{"compound": "the gas-phase reaction Zn(iPr-amd)2 → Zn(iPr-amd) + iPr-amd", "system": "iPr-amd: N,N'-diisopropylacetamidinato", "method": "a collision-limit estimate on ωB97M-V//PBE0-D3(BJ)", "remark": "not checked against measurements", "log10 of an upper bound on the high-pressure rate constant in s⁻¹ (200 °C)": -20.4, "log10 of an upper bound on the high-pressure rate constant in s⁻¹ (300 °C)": -13.1, "log10 of an upper bound on the high-pressure rate constant in s⁻¹ (400 °C)": -7.9}
{"compound": "Si₃Ge (P-4m2) at a substitutional Te doping level of 1.5×10²¹/cm³ (4.17% of Si positions)", "system": "ordered alloy, periodic array of neutral dopants, site beside 2 Si and 2 Ge, at the undoped r2SCAN lattice, site symmetry mm2, no spin-orbit coupling", "method": "LAK on r2SCAN geometries", "remark": "not checked against measurements", "calculated band gap of the undoped host [eV]": 0.929}
{"compound": "Pca2₁ HfO₂ with 18.8% Cr on cation sites, compensated by vacancies on 4.69% of O sites", "system": "stress-free, one quasi-random Hf26Cr6O61 cell, single domain, axis 1 the long one and 3 along the polarization as counted from fluorite", "method": "HSE06", "remark": "not checked against measurements; uncertain, as one strain is very soft", "piezoelectric constant d33 [pm/V]": -7.4, "piezoelectric constant d31 [pm/V]": -5.3, "piezoelectric constant d32 [pm/V]": -2.5, "piezoelectric constant d15 [pm/V]": -11.9, "piezoelectric constant d24 [pm/V]": 2.1}
{"compound": "wurtzite GaN", "space_group": "P63mc", "system": "vacancy of Ga next to a vacancy of N, charge +2, spin 1, about Cs symmetry, nucleus: Ga with 4 N at 1.93 to 1.95 Å, 1.93 Å from the atom with the most spin, mean of 2 alike", "method": "HSE06", "quadrupole coupling eQVzz/h of ⁶⁹Ga [MHz]": 12.0, "field-gradient asymmetry η": 0.08, "net spin on the atom (in its Voronoi cell) [electrons]": -0.006, "net s spin on the atom (in its PAW sphere) [electrons]": -0.006, "net p spin on the atom (in its PAW sphere) [electrons]": -0.011, "net d spin on the atom (in its PAW sphere) [electrons]": 0.008}